First-principles data

With HSE06 + SOC, we obtain for negative charge carriers (e⁻) in LiMgPO4 (lithium magnesium phosphate) (space group Pnma, orthorhombic) a Seebeck coefficient at 300 K (doping 1e+18 per cm³) of -406 μV/K, a Seebeck coefficient at 300 K (doping 1e+19 per cm³) of -215 μV/K and a Seebeck coefficient at 300 K (doping 1e+20 per cm³) of -69 μV/K.